{"compound": "monoclinic CsSrBr₃", "space_group": "No. 8", "method": "PBEsol", "mean Br–neighbor distance (2 nearest neighbors) [Å]": 2.963}